Simulation summary

TaFe (space group Pm-3m), spins up-up-down-down | PBEsol+SOC (remark: doubtful) | relative energy ΔE (FM start = 0): 57.69 meV per Fe atom
Fe2TlTe3 (space group Cmcm, orthorhombic), moments alternating up-down-up-down | r2SCAN meta-GGA (remark: doubtful) | relative energy ΔE (FM start = 0): -87.04 meV per Fe atom
Fe (iron) (space group Fm-3m, cubic), ↑↑↓↓ | r2SCAN meta-GGA (remark: doubtful) | relative energy ΔE (FM start = 0): 229.9 meV per Fe atom
TaFeTe2 (space group P3m1, trigonal), collinear up-up-down state | PBEsol+SOC (remark: doubtful: it includes the strain energy of another functional's geometry) | relative energy ΔE (FM start = 0): -9.823 meV per Fe atom
NaFeH3 (space group P6_3/mmc, hexagonal), ↑↑↓↓ | r2SCAN meta-GGA (remark: doubtful) | relative energy ΔE (FM start = 0): 263.9 meV per Fe atom
MgFeSn (space group P4/nmm, tetragonal), ↑↑↓↓ | r2SCAN meta-GGA (remark: doubtful) | relative energy ΔE (FM start = 0): 95.86 meV per Fe atom
TiFe4Ir (space group F-43m, cubic), ↑↑↓↓ | r2SCAN+SOC (remark: doubtful) | relative energy ΔE (FM start = 0): 314.7 meV per Fe atom
Ruddlesden-Popper Sr2FeO4, moments alternating up-down-up-down | DFT-LDA (remark: doubtful) | relative energy ΔE (FM start = 0): 298.0 meV per Fe atom
FeNiAs (space group P-62m), spins 120° order | WC (remark: doubtful) | relative energy ΔE (FM start = 0): -23.11 meV per Fe atom
LaFeO3 (space group R-3c), spins up-down-up-down | r2SCAN meta-GGA (remark: doubtful) | relative energy ΔE (FM start = 0): -318.6 meV per Fe atom
FePdSb (space group P4/nmm, tetragonal), 90-degree spiral spin configuration | HSE12 (remark: doubtful) | relative energy ΔE (FM start = 0): 145.3 meV per Fe atom
Ba2ScFeO6 (space group P4/mmm, tetragonal), 120-degree spiral spin configuration | rVV10 (remark: doubtful) | relative energy ΔE (FM start = 0): 73.33 meV per Fe atom